r2SCAN+U run on Cr2O8TiV (Imm2) finished: cell volume per atom = 9.9 Å3/atom
HSE06 hybrid DFT run on Ba2F6Zn (Cmce) finished: cell volume per atom = 15.4 Å3/atom
r2SCAN meta-GGA run on Cu3LaZn2 (P6/mmm) finished: cell volume per atom = 16.5 Å3/atom
r2SCAN+U run on CrMnO6V (P42nm) finished: cell volume per atom = 9.6 Å3/atom